Calculated properties

formula & symmetry & method & remark & mean electron effective mass [m_e] \\
\hline
ordered Sr0.75Ba0.25S & Pm-3m & r2SCAN+D4+SOC & - & 0.43 \\
AgLiSe4SiZn & I-4 & r2SCAN-L & - & 0.21 \\
HfN2OZr & I4mm & PBEsol & doubtful & 0.32 \\
IMgO6Tl & P312 & PBEsol & - & 0.19 \\
ordered YTlS0.5Se1.5 & P3m1 & rMGGAC & - & 0.48 \\
CdPb2S2Se & P-3m1 & OFR2 & - & 0.26 \\
Cd5OTe4 & I-4m2 & PBEsol & - & 0.04 \\
As3MgO6Rb & R3 & PBEsol+D3 & - & 0.95 \\
AgAsO4Zn & I-4 & mBJ & - & 0.49 \\
GeS3Se3Sn2 & R3 & rVV10 & - & 0.31 \\
Ca2In4OS7 & R3m & PBEsol & - & 0.26 \\
ordered PbS0.2Se0.4Te0.4 & R3m & HSE06 & doubtful & 0.15 \\
Br4GeK2 & C2/m & PBEsol & doubtful & 0.54 \\
Ga2S5 (gallium sulfide) & C2/m & MGGAC & - & 0.40 \\
CdGeO3 & R-3c & BEEF-vdW & - & 0.16 \\
Al2I2SSe & P-1 & r2SCAN+D3(BJ)-ATM & doubtful & 0.51 \\
PtS4Se2SnZr & Cm & SCAN & - & 0.69 \\
Ag2CdSe2Te2Zr & Fmm2 & HSE06 & doubtful & 0.51 \\
RbIrTe2 (rubidium iridium telluride) & P-3m1 & HSE06 & - & 0.29 \\
S3Se3Sn2Zr & P3m1 & r2SCAN+rVV10 & - & 0.48 \\
BaHBrCl & Pm & r2SCAN & doubtful & 0.60 \\
Al2As6Ga5Sb & R3m & HISS+SOC & - & 0.09 \\
Zn3ZrTi2N6 & P31m & r2SCAN & - & 3.19 \\
Al2As3In4Sb3 & P3m1 & HISS & - & 0.06 \\